First-principles data

crystal & space group & functional & result \\
\hline
orthorhombic SnScCuSe3 & Pnma, No. 62 & r2SCAN & nearest neighbours (Cu–Se) 2.42 Å; nearest neighbours (Sc–Se) 2.70 Å; nearest neighbours (Sn–Se) 2.75 Å \\
monoclinic AlPt2Mg2 & C2/c, No. 15 & r2SCAN & nearest neighbours (Pt–Al) 2.43 Å; nearest neighbours (Mg–Pt) 2.76 Å \\
monoclinic Al45V7 & C2/m, No. 12 & r2SCAN & nearest neighbours (V–Al) 2.51 Å; nearest neighbours (Al–Al) 2.59 Å \\
Ba2YCr2F11 & P32 & r2SCAN+U & nearest neighbours (Cr–F) 1.95 Å; nearest neighbours (Y–F) 2.14 Å; nearest neighbours (Ba–F) 2.64 Å \\
monoclinic Hf2SbSe6 & C2/m, No. 12 & r2SCAN+rVV10 & nearest neighbours (Hf–Se) 2.65 Å; nearest neighbours (Sb–Se) 2.75 Å \\
triclinic C16H14BrNO2S2 & P-1, No. 2 & r2SCAN+rVV10 & nearest neighbours (C–H) 1.08 Å; nearest neighbours (C–N) 1.16 Å; nearest neighbours (C–O) 1.34 Å; nearest neighbours (C–C) 1.37 Å; nearest neighbours (C–S) 1.71 Å; nearest neighbours (C–Br) 1.90 Å \\
orthorhombic CoHoSi2 & Cmcm, No. 63 & r2SCAN & nearest neighbours (Co–Si) 2.20 Å; nearest neighbours (Ho–Si) 3.00 Å \\
trigonal Cu2IrMg3 & P-3m1, No. 164 & r2SCAN & nearest neighbours (Mg–Cu) 2.63 Å; nearest neighbours (Mg–Ir) 2.67 Å \\